Computed values

crystal & symmetry & system & theory & remark & result \\
\hline
a-ZrSiO4 & - & reaction Si-O + H2O → Si-OH + H-O of one molecule with one Si-O bond, single site picked for low TS energy, d(Si–O) = 1.67 Å, attacked Si coordination 4 O, leaving O coordination 1 Si + 2 Zr, angles to the bond at that O = 98°, 105° & r²SCAN on r²SCAN+rVV10 geometries & barely checked against measurements; a learned potential made the glass; other bonds change too; probably about 0.2 eV too low, to judge by coupled cluster on molecules; the search is unsure in glasses with a metal; includes the molecule's move from another atom, where it may react more easily & activation barrier (from the molecule's lowest state beside the bond) 0.71 eV \\
gas-phase fragmentation of In(NH3) into atomic indium and NH3 & - & - & B2GP-PLYP-D3(BJ)//ωB97X-D3(BJ) & not checked against measurements & bond dissociation energy at 0 K 0.27 eV \\
T-phase (P42/nmc) Hf0.5Zr0.5O2 (001) film with 6 layers of metal ions and vacuum on both sides & - & indexing cell: 3.6 × 3.6 × 5.2 Å, cation order: alternating Hf/Zr planes, NH3 coverage: 2 per 26 Å² cell on each face & LDA on r²SCAN+rVV10 geometries & not checked against measurements; it may have no barrier to the lower form; sensitive to the arrangement of H; only metastable & magnitude of the difference between its faces' vacuum levels 0.00 eV \\
single Mo adatom on free-standing monolayer h-BN with an H-terminated six-atom ring vacancy (6 rim atoms, one H each) & - & - & RPBE on r²SCAN+rVV10 geometries & the same calculation in r2SCAN+rVV10 missed its lab check; a lower state that displaces an atom of the sheet isn't counted & binding energy (at its deepest site, against the free atom, positive if bound) -0.08 eV; energy relative to an adatom on the pristine sheet (at its deepest site) -0.04 eV \\
gaseous RhOF & - & name: fluorooxorhodium & ωB97M-V//ωB97X-D3(BJ) & the singlet is spin-contaminated, so the true gap is probably about twice this & electronic energy of the singlet relative to the triplet 0.29 eV \\
O adatom on free-standing monolayer MoSi2N4 & - & - & dielectric-dependent range-separated hybrid r²SCAN & an unsure charge correction; such values missed their lab check & transition level above valence band (-1/-2) 1.94 eV; transition level below conduction band (-1/-2) 0.91 eV; transition level relative to the vacuum level (-1/-2) -4.08 eV \\
N2 on Si-precovered Mo(110) (16.9 Si/nm²) & - & 1.12 nm² surface supercell & optB88-vdW//rev-vdW-DF2 & the same calculation in rev-vdW-DF2 missed its lab check on clean surfaces; it binds differently on the clean surface & change in adsorption energy from the clean surface (positive if weaker) 1.34 eV \\
gas-phase reaction AsH2(hmds) → AsH2 + hmds & - & hmds: bis(trimethylsilyl)amido & PBE0-D3(BJ) & - & As-N distance to the leaving ligand in the reactant 1.860 Å; total Wiberg-Mayer bond order to the leaving ligand 0.92; relaxed force constant of the bond that breaks 302 N/m; Bader charge on the leaving ligand in the reactant -0.48 e; electronic dissociation energy to unrelaxed fragments 301 kJ/mol \\
aluminum & Fm-3m & substitutional Zr on the Al site at the (111) intrinsic stacking fault & RPBE on rescaled r²SCAN geometries (VASP) & not checked against measurements; the reference site may not be converged & segregation energy (on the site nearest the fault plane, negative if bound) -0.163 eV \\
amorphous SiO2 with a surface Si-CH3 density of 4.1 nm⁻² & - & C atom (in a molecule with no bond to the surface; bonded to H and 2 C; one of 5 alike) of intact adsorbed PhSH, θ = 0.69 nm⁻² & r²SCAN ΔSCF on r²SCAN+rVV10 geometries & not checked against measurements; one small patch, and a learned potential made the glass & core-level C 1s binding-energy shift (relative to C bonded to H and 2 C in gaseous PhSH, 1.39 and 1.40 Å from its heavy neighbours) -1.13 eV; initial-state part of the C 1s shift (relative to C bonded to H and 2 C in gaseous PhSH, 1.39 and 1.40 Å from its heavy neighbours) -0.30 eV; final-state (screening) part of the C 1s shift (relative to C bonded to H and 2 C in gaseous PhSH, 1.39 and 1.40 Å from its heavy neighbours) -0.83 eV \\
amorphous Si3N4 surface with 4.3 NH2 nm⁻² and 4.3 NH nm⁻² & - & reaction N-H* + Ru(dmpd)2 → N-Ru(dmpd)* + Hdmpd (Ru(dmpd)2 = bis(2,4-dimethylpentadienyl)ruthenium) at a full inhibitor layer of acetylacetone (enol) (bound by Hacac + NH2* → C5H7O2* + NH3; 3.4 per nm²), less one molecule per cell,, 1.16 nm² supercell, gas pressure 10 Pa & transition-state theory on r²SCAN+rVV10 & not checked against measurements; a higher saddle may lie on the way; its edge-sharing tetrahedra may be unusually reactive; one patch of a glass that a learned potential made; the slab has a lower form; with estimated vibrations & log10 of the net rate per site in s⁻¹, ignoring competing reactions (150 °C) -24.6; log10 of the net rate per site in s⁻¹, ignoring competing reactions (250 °C) -20.1; log10 of the net rate per site in s⁻¹, ignoring competing reactions (350 °C) -17.0 \\
m-hafnium oxide & - & nearest-neighbor N_O–Mg_Hf pair, charge +2, spin 1/2, on the O site with 3 Hf at a mean 2.08 Å, about C1 symmetry, nucleus: O with 1 N at 1.31 Å and 2 Hf at 2.15 to 2.44 Å, 1.31 Å from the atom with the most spin & PBEsol on HSE06 geometries & - & isotropic ¹⁷O hyperfine coupling a -10.1 MHz; axial ¹⁷O hyperfine coupling b (A∥ = a + 2b) -35.3 MHz; quadrupole coupling eQVzz/h of ¹⁷O -10.8 MHz; net spin on the atom (in its Voronoi cell) 0.210 electrons \\
clean TiN(100) & - & W atom (bonded to 6 F, and to N of the surface) of intact adsorbed WF6, θ = 0.86 nm⁻² & RPBE ΔSCF on r²SCAN+rVV10 geometries & not checked against measurements; less sure for a transition metal in a compound & core-level W 4f7/2 binding-energy shift (relative to W bonded to 6 F in gaseous WF6, after adding the adsorbate-free surface's work function) -8.85 eV \\
a-In–Ga–Zn–O with cation ratio In:Ga:Zn = 5:1:3 & - & O atom (bonded to 3 In and 1 Zn at 1.95 to 2.21 Å), defect-free, melt-quenched sample 1 & r²SCAN with semicore states & such values missed their lab check; a learned potential made the glass; the sign means little, as η is near 1 & quadrupole coupling C_Q of ¹⁷O 1.82 MHz \\
rutile GeO2 & P42/mnm & vacancy of Ge, charge 0, spin 1, about Cs symmetry, nucleus: Ge with 6 O at 1.78 to 2.13 Å, 2.83 Å from the atom with the most spin & r²SCAN on HSE06 geometries & a lower, rearranged state exists; the state is in doubt; the ground state is unsure; the isotropic part lacks core polarization & isotropic ⁷³Ge hyperfine coupling a -0.77 MHz; axial ⁷³Ge hyperfine coupling b (A∥ = a + 2b) -0.56 MHz \\
hydrogen adatom on bromine-terminated silicon (100)-(2×1) with one bromine atom on each dimer atom & - & θ = 0.85 nm⁻² & r²SCAN+rVV10 & a bond of the surface opens & deformation energy of the surface 2.27 eV; interaction energy of the deformed adsorbate and surface -3.51 eV; nonlocal dispersion term of the adsorption energy -0.05 eV; zero-point energy change on adsorption 0.22 eV; highest harmonic wavenumber of the adsorbate 2176 cm-1 \\